Computed values

[r2SCAN+rVV10] KNaCdS₂ (space group P2/c): theoretical smallest direct gap = 2.122 eV
[HSE06+D3] CaAgSI (space group R-3m): theoretical smallest direct gap = 2.665 eV
[SCAN0] AgZn₂InSe₄ (space group I-42m), biaxially strained by -3% in the (001) plane: theoretical smallest direct gap = 2.362 eV, energy relative to the unstrained cell = 9.388 meV/atom, mean in-plane stress, positive in tension = -2.072 GPa
[M08-SO] CdZnIn₄O₈ (space group R3m): theoretical smallest direct gap = 4.823 eV